| Crystal | Symmetry | Theory | Result | expt. |
|---|---|---|---|---|
| rhombohedral NdAl3B4O12 | - | r²SCANh | density 4.18 g/cm³; energy above competing phases -5 meV/atom | density = 4.15 g/cm³ (huntite, from lattice constants) |
| TiZnAl2 | P4/mmm | DFT (r2SCAN) | density 4.62 g/cm³; energy above competing phases -13 meV/atom; cohesive energy 3.76 eV/atom; states at Fermi level 0.30 per eV per atom | - |
| MnP-type MoAs | - | DFT (r2SCAN) | density 8.72 g/cm³; energy above competing phases 43 meV/atom; cohesive energy 4.51 eV/atom; states at Fermi level 0.51 per eV per atom | - |
| TiLiO2 | Fd-3m | DFT (r2SCAN) | density 4.00 g/cm³; energy above competing phases 38 meV/atom; cohesive energy 5.82 eV/atom; states at Fermi level 0.42 per eV per atom | TiLiO2 (Fm-3m): density = 3.8 g/cm³ (powder, cubic, disordered Li and Ti) |
| Ti4Fe6O15 | P-1 | r²SCAN+U | density 4.85 g/cm³; energy above competing phases 13 meV/atom | - |
| SnHfO4 | Cmmm | DFT (r2SCAN) | density 8.09 g/cm³; energy above competing phases 26 meV/atom; cohesive energy 6.31 eV/atom | - |
| ScCoGe | Pnma | DFT (r2SCAN) | density 6.34 g/cm³; energy above competing phases -41 meV/atom; cohesive energy 4.90 eV/atom; states at Fermi level 0.29 per eV per atom | - |
| In5GeSb3Te | P1 | r²SCAN+rVV10 | density 5.62 g/cm³; energy above competing phases 7 meV/atom; cohesive energy 3.02 eV/atom | - |